{"formula": "ordered CaGe₀.₅Si₀.₅N₂", "sg": "Pc", "case": "temperature: 900", "xc": "DFT-r2SCAN", "c-axis phonon thermal conductivity κph at T = 900 K (Boltzmann transport equation, r²SCAN meta-GGA) [W m⁻¹ K⁻¹]": 5.32}